When the (11-20) wurtzite AlP surface (space group P6<sub>3</sub>mc, hexagonal) (thickness t = 15.5 Å) is calculated with PBE+rVV10L (remark: doubtful: it includes the strain energy of another functional's geometry), the surface energy is 0.96 J/m². We ran PET-OMAD-S (machine-learned potential) on the (100) surface plane of HfNbO₄ (space group I4̄m2, No. 119) (film 6.0 angstroms in thickness) and found that its surface energy is 0.94 J/m². When the (110) surface of BN (space group F-43m) (5.1 Å film) is calculated with PET-OMat-S (machine-learned potential), the surface energy is 2.74 J/m². We ran SCAN on the (11-20) IrMo surface (space group P-6m2, hexagonal) (thickness t = 6.9 Å) (remark: doubtful: it includes the strain energy of another functional's geometry) and found that its surface energy is 3.22 J/m². We ran GGA-PBEsol on the (001) Zr<sub>3</sub>CN<sub>2</sub> surface (space group Immm, orthorhombic) (thickness t = 9.8 Å) and found that its surface energy is 2.69 J/m². When the (010) ordered GeS<sub>0.5</sub>Te<sub>0.5</sub> surface (space group Cm, monoclinic) (thickness t = 6.0 Å) is calculated with GGA-PBEsol (remark: doubtful: it includes the strain energy of another functional's geometry), the surface energy is 0.47 J/m². We ran PBE+D3 on the (10-10) alpha-NaFeO2-type BiKS<sub>2</sub> surface (thickness t = 4.8 Å) (remark: doubtful: it includes the strain energy of another functional's geometry) and found that its surface energy is 0.63 J/m². We ran GGA-PBE on the (001) Cu<sub>3</sub>Co<sub>2</sub> surface (space group Immm, orthorhombic) (thickness t = 6.1 Å) (remark: doubtful: it includes the strain energy of another functional's geometry) and found that its surface energy is 1.53 J/m². When the (100) AgTiHf surface (space group I4mm, tetragonal) (thickness t = 6.1 Å) is calculated with PET-OMat-S (machine-learned potential), the surface energy is 1.69 J/m². We ran PET-OMat-S (machine-learned potential) on the (11-20) PtK<sub>2</sub>Si<sub>2</sub> surface (space group P-3m1, trigonal) (thickness t = 5.7 Å) (remark: doubtful: the cells may differ in a second way, such as a distortion that only some of them made, so their differences needn't come from the stated change) and found that its surface energy is 0.17 J/m². When the (11-20) ScLaH<sub>4</sub> surface (space group R-3m, rhombohedral) (thickness t = 3.7 Å) is calculated with GGA-PBE, the surface energy is 0.75 J/m². We ran SevenNet-l3i5 (machine-learned potential) on the (100) surface of RbO (space group Immm) (4.2 Å film) and found that its surface energy is 0.26 J/m². When the (110) NbP surface (space group I4<sub>1</sub>md, tetragonal) (thickness t = 4.7 Å) is calculated with r²SCAN, the surface energy is 2.09 J/m². We ran MACE-MPA-0 (machine-learned potential) on the (010) NiCoGeSi surface (space group Pmc2<sub>1</sub>, orthorhombic) (thickness t = 11.6 Å) and found that its surface energy is 2.07 J/m². When the (001) ordered Hf<sub>0.5</sub>Ti<sub>0.5</sub>Si<sub>2</sub> surface (space group C2/m, monoclinic) (thickness t = 12.8 Å) is calculated with LDA (remark: doubtful: it includes the strain energy of another functional's geometry), the surface energy is 1.87 J/m². We ran r²SCAN on the (11-20) surface of HgCd2ZnO4 (space group P3m1) (8.7 Å film) (remark: doubtful: it includes the strain energy of another functional's geometry) and found that its surface energy is 0.61 J/m². We ran PBE+D3 on the (100) tetragonal PbBaO<sub>3</sub> surface (space group I4/mcm, tetragonal) (thickness t = 12.0 Å) (remark: doubtful: it includes the strain energy of another functional's geometry) and found that its surface energy is 1.00 J/m². We ran LDA on the (010) NbAs<sub>2</sub> surface (space group C2/m, monoclinic) (thickness t = 6.8 Å) (remark: doubtful: it includes the strain energy of another functional's geometry) and found that its surface energy is 1.84 J/m². We ran WC on the (11-20) surface of Al3NPAs (space group P3m1) (3.7 Å film) (remark: doubtful: it includes the strain energy of another functional's geometry) and found that its surface energy is 0.44 J/m². We ran WC on the (110) surface of LiSi2N3 (space group Cmc21) (9.2 Å film) (remark: doubtful: it includes the strain energy of another functional's geometry) and found that its surface energy is 1.80 J/m². We ran GGA-PBEsol on the (0001) SnCu<sub>3</sub> surface (space group P6<sub>3</sub>/mmc, hexagonal) (thickness t = 6.5 Å) (remark: doubtful: it includes the strain energy of another functional's geometry) and found that its surface energy is 1.24 J/m². When the (11-20) ordered Mg<sub>0.25</sub>Zn<sub>0.75</sub>O surface (space group P3m1, trigonal) (thickness t = 4.9 Å) is calculated with PBE+D3(BJ) (remark: doubtful: it includes the strain energy of another functional's geometry), the surface energy is 1.58 J/m². We ran GGA-PBEsol on the (11-20) NaNCO surface (space group R3m, rhombohedral) (thickness t = 5.2 Å) (remark: doubtful: it includes the strain energy of another functional's geometry) and found that its surface energy is 0.23 J/m². When the (001) MgC<sub>2</sub> surface (space group I4/mmm, tetragonal) (thickness t = 8.4 Å) is calculated with GGA-PBE (remark: doubtful: it includes the strain energy of another functional's geometry), the surface energy is 0.97 J/m². When the (10-10) Ni<sub>2</sub>Pd surface (space group P-3m1, trigonal) (thickness t = 11.4 Å) is calculated with r²SCAN (remark: doubtful: it includes the strain energy of another functional's geometry), the surface energy is 1.85 J/m². We ran MACE-MPA-0 (machine-learned potential) on the (100) TiHfSr<sub>2</sub>O<sub>6</sub> surface (space group I4/m, tetragonal) (thickness t = 11.2 Å) and found that its surface energy is 1.02 J/m². When the (11-20) NiAs-type ZrTe surface (thickness t = 5.6 Å) is calculated with GGA-PBEsol (remark: doubtful: it includes the strain energy of another functional's geometry), the surface energy is 1.05 J/m². When the (11-20) surface of Y2Pt2BiSb (space group R3m) (7.1 Å film) is calculated with GGA-PBE, the surface energy is 1.06 J/m². We ran PET-OMat-S (machine-learned potential) on the (10-10) Sn<sub>2</sub>CGe surface (space group P6<sub>3</sub>mc, hexagonal) (thickness t = 10.1 Å) and found that its surface energy is 0.46 J/m². When the (010) surface of Al4As3F3 (space group Cm) (5.9 Å film) is calculated with PET-MAD-S 1.6 (machine-learned potential), the surface energy is 0.62 J/m². When the (110) surface of FeCoMnNi (space group P4mm) (6.1 Å film) is calculated with MEAM (force field), the surface energy is 1.79 J/m². We ran LDA on the (111) Ag surface (space group Fm-3m, cubic) (thickness t = 7.2 Å) and found that its surface energy is 1.38 J/m². Measurements on Ag (Fm-3m) find a mean surface energy of 1.14 J/m² (crystal-vapor).